r²SCAN+rVV10 gives LiSb2Tl (space group Pmmm) a width of the photon-energy interval showing hyperbolic behaviour of 0.60 eV, a CIELAB chroma of 7, a L* of 77, a redness (a*) of 7, a colour coordinate b* of -3 and a minimum plasma energy over polarizations of 3.77 eV.